At the RPBE level, an interstitial fluorine impurity at a Σ5 [001](210) symmetric tilt boundary in NiAl (CsCl structure) (segregant areal density 1.36 nm^-2) (remark: not checked against measurements) shows a segregation energy from the same sort of site in bulk NiAl (negative if bound) (most stable site) of -1.90 eV.